Task: estimate the PBEsol result for the (100) surface of Y4Ru3Ni (I4/mmm) (11.9 Å film).
Answer: electron work function 3.7 eV

Q: What does PBEsol give for the neutral Ca vacancy in CaTcF6 (Fm-3m, cubic) (32-atom supercell) (remark: doubtful: the average over energy may be far from the value at the Fermi level itself, and can even change the other way)?
A: The N(E) within ~0.4 eV of E_F is 1.047 states/eV per atom.

Task: estimate the HSE03 result for Ti3AlC (Pm-3m).
Answer: N(E) within ~0.4 eV of E_F 0.514 states/eV per atom

Q: What does PBEsol give for Rh3In(100) (Pmmn, orthorhombic) (9.0 Å thick film)?
A: The N(E) within ~0.2 eV of E_F is 1.338 states/eV per atom.

Task: estimate the HSE06 result for ordered BiPTe0.25S0.75 (Pm, monoclinic).
Answer: N(E) within ~0.4 eV of E_F 0.052 states/eV per atom

Task: estimate the LDA result for IrRhNi2(100) (I-4m2, tetragonal) (7.2 Å thick film).
Answer: N(E) within ~0.2 eV of E_F 1.678 states/eV per atom

Task: estimate the HSE06 result for neutral H at an interstitial site in Fr2CdSe2 (Ibam, orthorhombic) (30-atom supercell).
Answer: calculated largest spacing between adjacent energy levels near the Fermi level 1.581 eV, calculated E_LUMO − E_HOMO 1.581 eV, net μ_spin per cell 1 μ_B and maximum site-projected spin moment 0.770 μ_B

Q: What does PET-OMat-S (machine-learned potential) give for SrNi4P2 (P42/mnm, tetragonal)?
A: The min. optical phonon freq. at Γ (imag. as negative) is 105.9 1/cm.

Q: What does HSE06 give for the neutral P vacancy (next to 1 Al, 2 Ga and 1 In) in ordered In0.5Ga0.25Al0.25P (Pc, monoclinic) (32-atom supercell)?
A: The calculated largest spacing between adjacent energy levels near the Fermi level is 0.569 eV, the calculated E_LUMO − E_HOMO is 0.240 eV, the net μ_spin per cell is 1 μ_B and the maximum site-projected spin moment is 0.140 μ_B.
In the lab, undoped In0.5Ga0.25Al0.25P (alloy, F-43m) shows a band gap of 2.25 eV (disordered alloy, at direct-indirect crossover composition).

Task: estimate the HSE06 result for the (101) surface of Ti5Ru4Pd (P4/mmm) (9.0 Å film).
Answer: calculated energy gap 0.0 eV

Task: estimate the r2SCAN result for ordered Ga0.5Al0.5Sb(100) (Pca21, orthorhombic) (15.0 Å thick film).
Answer: IP 4.7 eV

Task: estimate the r²SCAN+D3(BJ)-ATM result for orthorhombic LiInS2(100) (13.8 Å thick film).
Answer: IP 6.2 eV